Calculated properties

formula, case, functional, remark, molecular adsorption energy (negative if bound) [eV]
clean (100) surface of TiN, "(ethylcyclopentadienyl)(pyrrolyl)ruthenium adsorbed, 1.16 nm² periodic slab model", optB88-vdW//r2SCAN+rVV10, "not checked against measurements; a lower, reacted state exists", -1.66
bare Ru(0001), "bis(ethylcyclopentadienyl)ruthenium adsorbed on a full inhibitor layer of acetone (bound by acetone → C3H5O* + ½ H2; 4.4 per nm²), less one molecule per cell,, 1.57 nm² cell", rev-vdW-DF2//r2SCAN+rVV10, not checked against measurements, -0.99
pristine Cu(100), "MoCl5 adsorbed on a full inhibitor layer of aniline (bound by aniline → C6H6N* + ½ H2; 3.9 per nm²), less one molecule per cell,, 1.01 nm² periodic slab model", rev-vdW-DF2//r2SCAN+rVV10, "not checked against measurements; the inhibitors move aside, over an unknown barrier", -2.94
hydroxylated monoclinic HfO2(-111) slab with a terminal OH density of 2.3 nm⁻² and a bridging OH density of 2.3 nm⁻², "tetrakis(dimethylamido)hafnium adsorbed on a full inhibitor layer of (dimethylamino)trimethylsilane (bound by SiMe3(NMe2) + H* → SiC3H9* + C2H7N; 3.1 per nm²), less one molecule per cell,, 1.31 nm² periodic slab model", optB88-vdW//r2SCAN+rVV10, not checked against measurements; the reference layer relaxed to a lower form, -0.95
amorphous SiO2 with 4.1 F per nm², "bis(cyclopentadienyl)ruthenium adsorbed, 1.45 nm² cell", r2SCAN+rVV10, not checked against measurements; one patch of a glass that a learned potential made; the slab has a lower form, -0.62
pristine W(110), "MoCl5 adsorbed on a full inhibitor layer of aniline (bound by aniline → C6H6N* + ½ H2; 2.7 per nm²), less one molecule per cell,, 1.48 nm² periodic slab model", rev-vdW-DF2//r2SCAN+rVV10, not checked against measurements, -4.66
amorphous Si3N4 with surface densities of 4.3 NH2 and 4.3 NH per nm², "tricarbonyl(1,3-cyclohexadiene)ruthenium adsorbed on a full inhibitor layer of acetic acid (bound by AcOH + NH2* → C2H3O2* + NH3; 4.3 per nm²), 1.16 nm² periodic slab model", r2SCAN+rVV10, not checked against measurements; one patch of a glass that a learned potential made; the slab has a lower form, -0.77
pristine Co(0001), "tricarbonyl(trimethylenemethane)ruthenium adsorbed on a full inhibitor layer of butanal (bound by butanal → C4H7O* + ½ H2; 6.1 per nm²), less one molecule per cell,, 1.47 nm² periodic slab model", optB88-vdW//r2SCAN+rVV10, not checked against measurements; the reference layer relaxed to a lower form, -0.50
"amorphous WO3 with 4.1 OH per nm² (a model of tungsten's native oxide), carrying the product of O-H* + MoO2Br2 → O-MoO2Br* + HBr", "H2 adsorbed, 1.46 nm² cell", r2SCAN+rVV10, not checked against measurements; one patch of a glass that a learned potential made, -0.10
"model native oxide of Cu: Cu2O(100), bridging OH coverage 5.6 per nm²", "HfCl4 adsorbed on a full inhibitor layer of acetylacetone (enol) (bound by Hacac + OH* → C5H7O2* + H2O; 2.8 per nm²), less one molecule per cell,, 1.43 nm² periodic slab model", rev-vdW-DF2//r2SCAN+rVV10, not checked against measurements, -1.54